Relaxed structures from a DFT study of interstitial O near the interface of amorphous Al2O3 on amorphous In3GaZn2O8

They can include metastable forms and reference structures, such as a clean host or a free molecule. Learned potentials proposed many of the starting structures, and made any amorphous part.

A periodic cell (Al104Ga20In60O317Zn40, charge -2), relaxed in HSE06:
541
Lattice="11 11 0 -11 11 0 0 0 26.1985" pbc="T T T"
O -3.471 9.454 0.23
O 7.545 9.451 0.238
O 0.32 10.053 0.179
O 0.336 21.046 0.215
In -2.777 3.529 0.409
In -2.781 14.524 0.369
O -5.503 7.167 0.611
O 5.492 7.176 0.568
In 2.584 14.733 0.644
In 2.559 3.707 0.669
Zn -4.041 11.225 0.813
Zn 6.951 11.228 0.767
Zn -7.394 11.281 0.789
Zn 3.594 11.323 0.754
O -1.758 16.178 0.916
O -1.746 5.163 1.015
Ga -5.3 16.288 1.014
Ga -5.281 5.284 1.088
In 3.441 7.465 1.099
O 1.29 7.703 1.127
In -1.633 9.068 1.078
O -5.033 14.176 1.112
O 5.996 14.185 1.115
In 3.439 18.426 1.142
O 1.294 18.693 1.141
In -1.612 20.074 1.089
O 3.835 5.207 1.4
In 0.109 5.986 1.437
O 3.847 16.2 1.442
In 0.107 16.968 1.42
O -1.839 13.227 1.648
Zn 0.04 13.373 1.583
O -1.848 2.254 1.713
Zn 0.03 2.342 1.658
O 3.257 9.659 1.742
O -7.747 9.624 1.784
Zn 1.314 9.721 1.941
O -7.742 12.992 1.913
O 3.283 13.003 1.885
Zn 1.309 20.681 2
O 1.033 14.947 2.216
O 1.021 3.935 2.282
O -1.535 7.478 2.403
O -5.155 11.12 2.395
O 5.886 11.114 2.381
O -1.497 18.448 2.378
O 0.848 11.753 2.526
O -2.167 10.482 2.559
O 8.879 10.466 2.594
O -10.163 11.727 2.625
Zn -2.56 16.731 2.621
O -4.438 5.696 2.74
Zn -2.52 5.719 2.723
In 5.374 13.086 2.738
O -4.495 16.677 2.691
In -5.672 13.103 2.751
O -7.115 7.184 3.213
O 3.895 7.245 3.151
Zn 4.096 5.146 3.408
Ga -0.693 11.081 3.477
Ga -8.679 12.506 3.498
Ga 2.345 12.507 3.461
Zn -2.185 13.693 3.479
Zn 4.031 16.118 3.519
Zn -2.148 2.683 3.557
O 0.553 6.486 3.618
In -6.792 9.392 3.644
O 0.226 9.432 3.631
In 4.232 9.434 3.596
Ga 10.307 10.988 3.623
O 0.605 17.427 3.597
O 0.258 20.36 3.709
O -3.882 12.935 3.934
O -1.644 15.489 3.873
O -1.574 4.478 4.035
O 7.152 12.933 3.992
O 4.814 14.504 4.047
Ga -0.819 7.731 4.125
O 6.128 8.919 4.13
In 7.24 10.693 4.149
O -6.305 14.475 4.145
Ga -0.767 18.641 4.115
O -4.882 8.92 4.172
In -3.769 10.7 4.175
In 0.625 4.414 4.324
Zn 2.299 7.088 4.309
O -7.486 11.33 4.296
O 3.555 11.344 4.271
In 0.65 15.322 4.263
Zn 2.307 18.042 4.419
In 6.399 6.899 4.529
O -0.956 1.475 4.622
In -4.594 6.9 4.591
O -1.047 12.468 4.563
O 2.647 5.251 4.826
O 1.65 13.489 4.806
O 1.743 2.565 4.897
O -2.484 18.14 4.94
O -2.478 7.159 5.009
O 2.631 16.217 5.017
O 2.905 8.698 5.223
O -8.036 8.673 5.286
Zn 1.15 9.502 5.39
O 8.875 10.165 5.539
Zn 1.178 20.368 5.515
O -2.216 10.195 5.627
In -4.739 13.84 5.611
In 6.216 13.963 5.595
O -4.24 15.98 5.608
O -4.167 5.043 5.699
O -0.191 8.114 5.899
In -2.144 15.94 5.922
O -0.151 18.944 5.942
O 6.336 11.431 5.988
O -4.719 11.474 5.989
In -2.062 4.992 6.066
Zn -6.724 11.502 6.068
Zn 4.317 11.633 6.056
O -0.08 15.716 6.109
In 3.074 3.886 6.235
O 5.166 6.995 6.241
O 0.095 4.877 6.301
O -5.777 7.015 6.363
Zn 1.12 1.575 6.542
In -1.784 12.084 6.497
In 9.118 12.069 6.466
Zn 1.195 12.646 6.516
O -6.532 13.396 6.601
O 4.476 13.499 6.602
O -2.928 2.967 6.726
O -2.927 13.948 6.713
In -2.132 19.384 6.784
In -2.158 8.443 6.87
O -9.928 10.657 6.889
O 1.102 10.687 6.857
In 2.618 15.464 6.905
Zn 0.346 6.606 7.072
In 3.885 8.299 7.113
Zn 0.182 17.378 7.136
In -7.032 8.317 7.266
Zn -5.171 16.501 7.268
Zn -5.122 5.504 7.368
O -0.443 2.054 7.516
O -0.374 13.106 7.518
O -1.68 6.444 7.642
O 4.287 10.327 7.607
O -1.819 17.374 7.553
O -6.703 10.36 7.678
O 2.104 2.811 7.761
O 1.774 7.792 7.866
O 2.16 13.7 7.862
O 1.978 18.991 7.944
O 4.132 4.742 8.042
O 7.194 8.749 7.956
In 6.436 10.749 7.988
In -4.566 10.817 8.037
O -3.761 8.847 8.136
Ga 0.935 9.506 8.223
O 4.231 15.772 8.23
O 1.277 16.334 8.32
Ga 0.996 20.534 8.341
O 8.381 11.523 8.368
O -2.623 11.613 8.39
In 4.096 13.495 8.669
In -6.984 13.573 8.705
O -0.807 9.177 8.808
In -3.196 13.819 8.833
In 7.823 13.77 8.838
O 6.017 12.687 8.921
O -5.02 12.797 8.862
O -4.221 15.877 8.882
O -0.78 20.147 8.869
O -4.151 4.798 8.952
In 0.37 3.069 9.088
In 0.402 14.28 9.054
O 4.378 8.031 9.201
Zn -2.413 16.642 9.232
Zn -2.382 5.635 9.265
O -6.426 8.133 9.397
Zn 2.013 17.753 9.486
O -1.548 3.886 9.696
O -1.599 14.915 9.732
Zn 2.255 7.536 9.81
O 1.825 9.706 9.83
In 6.57 8.149 9.852
O -9.243 9.904 9.943
In -7.127 10.118 9.918
In 3.959 10.099 9.868
In 4.815 5.254 10.006
O 3.346 12.071 10.023
In -4.398 8.316 10.098
In 9.329 11.054 10.133
O -7.672 12.171 10.074
O 6.074 10.161 10.181
In -1.673 11.157 10.16
In 4.929 16.155 10.178
O -4.979 10.398 10.258
O -0.199 1.448 10.424
O 1.819 3.78 10.389
Ga -0.855 8.092 10.352
O -0.133 12.454 10.355
O -2.496 18.226 10.422
Ga -0.819 19.063 10.417
O -2.496 7.221 10.45
O 1.799 14.69 10.543
O 0.517 6.942 10.643
Zn 1.522 11.578 10.584
Zn -9.502 11.621 10.719
O 4.673 14.2 10.741
O -6.34 14.326 10.691
O 0.485 17.882 10.795
Zn -5.02 12.545 10.868
Zn 6.009 12.61 10.935
O -3.011 12.713 10.882
O 8.005 12.651 10.86
O 3.196 6.345 11.034
O 3.198 17.245 10.994
O 6.005 6.534 11.13
O -4.962 6.475 11.27
O -1.173 9.556 11.521
Ga -7.949 13.82 11.546
Ga 3.034 13.747 11.592
O -1.165 20.535 11.571
In -1.686 2.903 11.824
In 1.422 5.33 11.84
In -1.736 13.995 11.845
O 3.732 9.513 12.019
In 1.446 16.275 11.952
O -7.309 9.601 12.06
Zn -3.118 6.329 12.165
In -6.6 7.544 12.153
Zn -3.133 17.42 12.159
In 4.475 7.472 12.294
O 2.131 12.283 12.334
O -0.136 4.01 12.449
O -8.871 12.414 12.367
O -0.195 15.051 12.55
O -2.972 4.477 12.639
O -4.782 8.646 12.561
O 5.385 12.196 12.712
O -5.673 12.3 12.687
O -3.002 15.578 12.695
O 2.93 4.161 12.824
O 6.213 8.528 12.767
Zn 5.522 10.314 12.808
Zn -5.529 10.409 12.759
O 2.95 15.071 12.891
Ga -1.098 8.986 13.293
O -0.96 12.435 13.326
Ga -1.082 19.97 13.336
O -0.939 1.422 13.356
O -2.343 7.603 13.492
O -2.304 18.584 13.544
In 2.45 9.452 13.64
Ga 0.864 12.444 13.609
Ga 0.878 1.474 13.652
O 0.603 8.39 13.735
In -8.564 9.435 13.67
O 0.609 19.371 13.801
O 0.888 5.682 14.016
O 3.391 7.519 14.009
O 3.45 18.541 13.969
O 0.935 16.637 14.126
Al -0.036 4.227 14.171
Ga 5.936 13.005 14.235
Ga -5.108 13.065 14.213
Al -3.441 4.17 14.306
O -5.338 14.911 14.294
O 5.725 14.85 14.262
Al -3.524 15.214 14.323
Al -0.029 15.202 14.273
Zn 3.827 4.507 14.38
Zn 3.91 15.465 14.389
In -3.935 8.518 14.508
O -3.302 13.431 14.506
O 7.731 13.382 14.532
In 7.13 8.513 14.619
O 1.336 10.94 14.572
O -9.651 10.96 14.588
O -4.684 10.45 14.659
O 6.373 10.459 14.712
O 0.955 2.914 14.786
O -1.581 9.954 14.812
O 0.964 13.852 14.786
Al 0.743 7.1 14.948
O 9.419 9.929 14.863
Al 0.744 18.084 15.008
O -1.527 4.475 15.104
In -1.833 12.1 15.214
In 9.18 12.07 15.245
O -1.481 15.438 15.286
O -3.706 5.671 15.364
O -3.697 16.669 15.425
O -7.932 9.376 15.729
O 3.061 9.373 15.722
Al -7.345 7.631 15.821
O 4.038 5.772 15.925
O -0.803 7.259 15.853
Al 3.627 7.63 15.851
O -5.37 7.676 15.912
O -5.754 12.576 15.934
O 4.064 16.767 15.896
O -0.788 18.252 15.924
Al -2.033 5.976 15.972
O 5.62 7.666 15.957
O 5.273 12.562 15.963
Al -2.036 16.991 16.058
O 1.909 6.884 16.224
O 1.952 17.901 16.243
O 3.006 3.538 16.317
Al -1.251 8.969 16.278
Al -9.165 10.527 16.279
Al 1.819 10.515 16.259
Al -4.851 11.065 16.277
Al 6.172 11.06 16.329
O 3.035 14.523 16.312
Al -1.235 19.964 16.34
Al -5.22 5.85 16.387
Al 5.754 5.848 16.419
Al 1.236 2.656 16.545
O 8.081 8.436 16.648
O -2.934 8.476 16.584
Al 1.256 13.633 16.553
O -0.595 2.066 16.723
Al 2.37 5.204 16.717
O -0.594 13.05 16.722
Al 2.398 16.195 16.689
O -3.172 11.414 16.771
O 7.857 11.385 16.825
O 0.278 9.716 16.929
O -8.936 12.147 16.893
O 2.088 12.122 16.88
O 0.292 20.731 16.948
Al -6.464 13.869 16.965
Al 4.556 13.863 16.974
O 0.678 15.334 17.034
O 0.647 4.335 17.067
O 5.739 15.187 17.236
Al -1.223 14.628 17.293
O -5.283 15.185 17.254
Al -1.215 3.605 17.377
O 5.498 9.838 17.409
O -5.502 9.852 17.379
Al -4.462 8.284 17.462
Al 6.525 8.265 17.506
O -2.108 5.185 17.561
O -2.111 16.212 17.651
O -2.961 13.915 17.786
O 8.048 13.901 17.826
O -7.127 7.754 17.861
O 3.841 7.752 17.874
O -4.381 6.424 17.951
O -4.406 17.413 17.986
Al -3.733 4.468 18.115
Al -3.75 15.464 18.134
O -8.408 10.267 18.22
O 2.583 10.252 18.23
Al -6.913 9.408 18.326
Al 4.078 9.404 18.345
Al -3.089 12.26 18.315
Al 7.92 12.249 18.357
O 2.55 16.317 18.446
O 2.532 5.322 18.471
O -6.802 13.039 18.46
O 4.209 13.036 18.469
Al 0.819 9.633 18.666
Al -8.462 12.145 18.719
Al 2.545 12.131 18.709
Al 0.836 20.641 18.68
O 1.428 2.595 18.805
O 1.435 13.585 18.758
Al 2.7 17.981 18.929
Al 2.688 6.982 18.963
Al 1.086 15.393 19.045
Al 1.079 4.395 19.083
O -4.535 11.644 19.148
O -0.789 14.522 19.128
O -0.801 3.519 19.183
O 1.306 8.018 19.169
O -4.198 8.567 19.224
O 6.466 11.632 19.165
O 1.322 19.023 19.16
O 6.798 8.555 19.258
O -0.863 9.119 19.275
O -1.688 11.915 19.345
O -0.854 20.122 19.273
O 9.326 11.913 19.38
O 0.041 16.79 19.435
Al -0.118 1.877 19.532
O 0.02 5.785 19.453
O 0.768 11.229 19.536
Al -0.126 12.879 19.481
O -10.216 11.231 19.559
Al -3.813 6.839 19.68
Al -3.811 17.825 19.708
O -3.521 4.771 19.868
Al -1.586 5.069 19.942
Al -0.363 7.467 19.911
O -3.539 15.763 19.884
Al -1.578 16.068 19.881
Al -0.352 18.465 19.902
O -2.103 6.838 20.029
Al -5.933 12.573 19.965
Al 5.069 12.57 19.978
O -2.094 17.836 20.019
O -6.492 9.395 20.123
O 4.508 9.389 20.139
Al -1.543 10.391 20.245
Al -4.646 10.024 20.262
Al 6.356 10.021 20.287
Al 9.468 10.38 20.265
O -7.669 11.917 20.405
O 3.33 11.908 20.403
O 3.408 17.811 20.537
O 3.404 6.81 20.564
O 1.801 4.343 20.915
O -5.093 6.424 20.861
O 5.903 6.421 20.885
O 1.817 15.33 20.877
O -3.055 10.236 21.043
O -5.117 13.862 20.974
O 5.904 13.865 20.971
O 7.954 10.235 21.058
O 0.425 12.933 21.231
O 0.427 1.924 21.274
Al -6.206 7.796 21.288
Al 4.8 7.799 21.307
Al -4.89 15.661 21.322
Al 6.116 15.67 21.319
Al 0.925 11.222 21.444
O -5.453 11.395 21.363
O 5.551 11.4 21.377
O -8.938 9.845 21.543
O 2.042 9.849 21.532
Al -7.225 10.516 21.465
Al 3.761 10.506 21.472
Al -10.06 11.213 21.467
O -1.184 4.66 21.622
O 0.117 7.457 21.625
O -1.195 15.666 21.582
Al 2.912 16.519 21.618
O 0.119 18.466 21.616
Al 2.911 5.524 21.654
O -0.62 10.441 21.723
O 10.395 10.43 21.739
O -4.868 8.821 21.942
O 6.139 8.827 21.959
Al 1.337 3.123 22.098
Al 1.337 14.124 22.065
O 4.322 4.591 22.215
O 4.333 15.6 22.19
Al -4.519 12.697 22.305
Al 6.498 12.707 22.307
Al 1.664 8.185 22.383
Al 1.672 19.172 22.384
Al 0.074 5.78 22.516
Al 0.066 16.778 22.485
O -7.411 8.272 22.587
O 3.585 8.31 22.582
Al -3.487 9.605 22.629
Al 7.525 9.608 22.646
O -2.862 13.312 22.674
O 8.154 13.324 22.698
O -3.849 4.879 22.834
O 1.846 6.331 22.806
O -3.851 15.871 22.827
O 1.843 17.313 22.775
Al -2.195 4.151 22.99
O -8.279 13.429 23.016
O 2.726 13.453 23
Al -2.197 15.139 22.95
O 0.597 4.065 23.347
O -7.045 10.932 23.274
O 3.947 10.947 23.271
O 0.58 15.062 23.305
O -2.073 8.912 23.441
Al -0.602 10.006 23.409
O -10.004 11.428 23.431
O 0.99 11.451 23.401
Al -0.579 21.006 23.431
O -4.025 11.091 23.535
O 6.988 11.103 23.543
Al -6.892 14.407 23.516
Al 4.117 14.426 23.502
O -2.059 19.919 23.456
O -1.255 5.905 23.735
O -5.453 13.393 23.68
O 5.559 13.409 23.675
O -1.247 16.905 23.717
O 0.701 8.832 23.846
Al -8.373 11.865 23.881
Al 2.618 11.889 23.859
O 0.718 19.818 23.857
O 4.961 6.464 24.041
O -6.051 6.426 24.079
Al -4.501 5.769 24.244
Al -6.916 7.89 24.221
Al 4.09 7.923 24.211
Al -2.455 12.556 24.245
Al -4.5 16.78 24.222
Al -5.623 10.791 24.332
Al 5.376 10.819 24.32
Al 8.558 12.554 24.263
Al -1.822 7.397 24.398
Al -1.806 18.393 24.399
O -1.2 11.33 24.534
O -1.671 3.368 24.608
O 9.813 11.33 24.562
O -1.683 14.366 24.572
O -3.511 7.132 24.832
O -5.673 9.091 24.803
O 5.334 9.119 24.801
O -3.503 18.136 24.817
Al 0.055 14.828 24.95
Al 0.063 3.808 24.988
O 2.761 8.049 25.339
Al 0.507 11.583 25.328
O -7.029 14.37 25.298
O 3.988 14.391 25.284
Al 0.519 0.573 25.368
O 2.77 19.026 25.363
O 2.323 11.597 25.527
O -4.428 4.639 25.594
Al 0.959 8.409 25.611
O -8.663 11.582 25.553
O -3.572 12.79 25.615
O 7.445 12.793 25.63
Al -5.357 13.546 25.58
Al 5.663 13.584 25.575
O -4.449 15.645 25.574
Al 0.975 19.397 25.627
O -0.799 7.784 25.765
Al -4.522 8.21 25.827
Al 6.492 8.223 25.806
O -5.846 11.74 25.814
O 5.162 11.768 25.804
O 0.419 13.3 25.819
O -0.788 18.789 25.766
O 0.434 2.289 25.878
O 1.018 15.914 25.948
O 1.009 4.905 25.987
